Computed values

- [WOF2(OH)3]²⁻(aq), octahedral, doublet: B3LYP-D4/C-PCM with 12 explicit outer waters mean bond length from W to F 2.088 Å, mean bond length from W to oxo 1.734 Å, mean bond length from W to hydroxide 2.019 Å, number of hydrogen bonds donated to the outer waters 2, number of hydrogen bonds accepted from the outer waters 9
- ferroelectric lithium metaniobate, substitutional Mn on the Li site: HSE06 (remark: a less sure level; this method missed its lab check on levels) zero phonon line (hole capture at charge +1) 2.66 eV, relaxation energy (hole capture at charge +1) 1.67 eV, mean phonon energy (hole capture at charge +1) 58 meV, lower bound on the Huang Rhys factor (hole capture at charge +1) 28.9, classical barrier to nonradiative capture (hole capture at charge +1) 0.15 eV, emission peak if radiative (hole capture at charge +1) 0.99 eV
- the aqueous cleavage of the W-O bond of WO2(OH)-OWO2OH (a cluster model of WO3) by two HF, 3 further explicit waters, etchant at 1 mol/L, its parts already together, a path on which the metal first binds the new group: ωB97M-V/SMD//B3LYP-D4 (remark: this method missed its lab check; includes the metal's uptake of water; the metal may hold too few waters; forms with a further bridge, which can be much lower, were left out) electronic energy of the reactant complex relative to the separated reactants -89.8 kJ/mol, electronic energy of the first transition state relative to the separated reactants (W-F forms and H transfer) -90.9 kJ/mol, electronic energy of the first intermediate relative to the separated reactants (with the bond whole and a new group other than water on the metal) -147.4 kJ/mol, electronic energy of the second transition state relative to the separated reactants (H transfer) -112.4 kJ/mol, electronic energy of the second intermediate relative to the separated reactants (with the bond whole and a new group other than water on the metal) -129.3 kJ/mol, electronic energy of the third transition state relative to the separated reactants (W-O breaks) -87.9 kJ/mol
- polar o-HfO2 with 18.8% of the cations replaced by Pr and 4.69% of the O sites left vacant as compensation, stress-free, one quasi-random Hf26Pr6O61 cell: r²SCAN (remark: the polar phase is strongly distorted) mean static permittivity (at fixed strain) 24.0, static permittivity along the long axis a (at fixed strain) 22.5, static permittivity along b (at fixed strain) 24.7, static permittivity along the polar axis c (at fixed strain) 24.7
- C (space group Fd-3m), Ge on C's site next to Mg on C's site, net spin 1 μB at charge +1 and 0 μB at charge 0: HSE06 (remark: it has rearranged away from the named sites; from an extrapolated curve; such barriers missed their lab check, and real ones can be far lower) classical capture barrier from the configuration-coordinate curves (hole capture at charge 0) 0.50 eV
- gaseous MoCl(NCMe)2⁺, rearranged, cation of: bis(acetonitrile)chloromolybdenum: ωB97M-V//ωB97X-D3(BJ) ground-state spin multiplicity 5
- amorphous gallium-zinc oxide (2:1 Ga:Zn), O atom (bonded to 2 Ga and 1 Zn; 3.10 Å from the defect) at an O vacancy holding two H (charge +2; as one H on metal and a hydroxyl; the missing O was bonded to 2 Ga and 2 Zn; nearest metals Ga at 1.9 Å, Zn at 1.9 Å, Ga at 2.4 Å, Zn at 2.5 Å and Zn at 3.3 Å): r²SCAN (remark: such values missed their lab check; a learned potential made the glass) quadrupole coupling C_Q of ¹⁷O 5.26 MHz, field-gradient asymmetry η 0.63
- encounter complex of RuF5 and (CH3)2NNH2 in the gas-phase protolysis yielding Ru(CH3N(CH3)NH)F4 and HF, quartet: r2SCAN-D4//ωB97X-D3(BJ) (remark: not checked against measurements; spin-contaminated) enthalpy at 298 K relative to the separated reactants -157.0 kJ/mol
- a-Ga2O3, H atom (neighbours Ga at 1.56 Å (which has 2 O); nearest O at 2.41 and 2.59 Å) at an O vacancy with one H 2.1 Å away (charge 0; as H on metal; the missing O was bonded to 3 Ga; the metals nearest to the vacant site are Ga at 1.1 Å, Ga at 1.8 Å, Ga at 3.0 Å, Ga at 3.5 Å and Ga at 3.7 Å): HSE06 on r2SCAN geometries (remark: a learned potential made the glass; this form is never the stable one in HSE06) net s spin on the atom (in its PAW sphere) 0.077 electrons
- bilayer of GaSe-type GaInSe2 (Se-Ga-In-Se from the bottom) in AbbA CaaC stacking, sites lettered from the bottom, anions in capitals: HSE06 on r2SCAN+rVV10 geometries (remark: not checked against measurements) theoretical band gap 1.86 eV
- a-SiOCN containing 11 at.% H (Si40O40N18C10H14 cell), reaction Si-C + H2S → Si-SH + H-C of one molecule with one Si-C bond, at one 1.98 Å bond picked for a low transition state and for a low product, with the attacked Si bonded to 2 O, 1 N and 1 C, and the leaving C to 2 H and 2 Si at angles of 97°, 109° and 140° to the bond: PBE0-D3(BJ) on r2SCAN+rVV10 geometries (remark: barely checked against measurements; the glass is a bond-switching model; probably about 0.2 eV too low, to judge by coupled cluster on molecules; includes a lasting rearrangement of the glass) transition-state energy (relative to the free gas and the empty glass) 1.14 eV
- free-standing slab model of the (011) surface of polar orthorhombic Pmn2_1 HfO2 containing 5 cation layers, indexed on a 3.4 × 5.1 × 3.8 Å cell, with 1 HF taken up on each face per 43 Å² cell, faces named by its polarization as cut: LDA on r2SCAN+rVV10 geometries (remark: not checked against measurements; the film left that phase as it relaxed, and what it became depends on the search; sensitive to the arrangement of H) vacuum level at the polarization's positive face minus that at its negative face -0.07 eV
- Al0.25Ga0.75N capped with Si3N4 on its polar surfaces, N atom (bonded to 1 H at 1.02 Å and 2 Si at 1.75 to 1.81 Å; 2.7 Å from the defect's centre; 2.2 Å into the amorphous Si3N4 from the interface at the N face (000-1) of Al0.25Ga0.75N) at an N vacancy (charge -1; 3.7 Å into the amorphous Si3N4 from the interface at the N face (000-1) of Al0.25Ga0.75N) in a stack: r2SCAN ΔSCF on HSE06 geometries (remark: atoms' shifts narrowly missed their lab check; one small model of the interface; includes this model's interface dipole) core-level N 1s binding-energy shift (relative to the mean line inside the Al0.25Ga0.75N without the defect) 0.36 eV
- SiO2 on fully strained Si0.5Ge0.5(001) (a∥ = a_Si), Si dangling bond (backed by two Si and one Ge, a centre of the Pb family) near the interface, 0.9 Å into the Si0.5Ge0.5 from interface 1, total charge 0, reaction: Si-H + H2O → Si-OH + H2: HSE06 + transition-state theory with a kT/h prefactor (remark: one path at one site in one model; the reactants have a lower arrangement; not checked against measurements) log10 of the zero-point-corrected forward rate per second (at 125 °C) -2.9, log10 of the zero-point-corrected forward rate per second (at 400 °C) 3.8
- amorphous InGaZnO4 surface with OH at an areal density of 6.9 nm⁻², surface Ga atom (bonded to 4 O, and to O of the adsorbate; 1.0 Å below the adsorbate-free surface's top heavy atom) beside the adsorbed product of the step O-Ti(OiPr)3* + H2O → O-Ti(OH)(OiPr)2* + iPrOH (earlier: Ti(OiPr)4 binds at O-H and loses OiPr as iPrOH), coverage 0.86 per nm²: r2SCAN on r2SCAN+rVV10 geometries (remark: one small patch, and a learned potential made the glass; the surface is metastable, as it has a lower form; the product may have lower forms) Bader charge of Ga (ground state) 1.94 e, Bader charge of Ga (with the core hole, counting its charge) 2.33 e
- bare rutile TiO2(110), ordered monolayer of the sulfonic acid C10H5F17O3S (R-SO3H → RSO3* + H*, R = 1H,1H,2H,2H-perfluorodecyl, H* on a surface anion), 2.09 molecules per nm², 2 per cell: optB88-vdW on rev-vdW-DF2 geometries (remark: this kind of calculation missed its lab check; sensitive to the slab's thickness; such changes were mostly too negative) change in work function on coating (the step in the vacuum level, with no band bending) -0.08 eV